DFT results

Task: estimate the optB88-vdW//r2SCAN+rVV10 result for the reaction Si(NCO)4 → Si(NCO)3* + NCO* on clean Ru(0001) surface (surface cell area 1.01 nm²) (remark: not checked against measurements).
Answer: reaction energy (from the separated reactants to the adsorbed products, with the surface annealed) -1.93 eV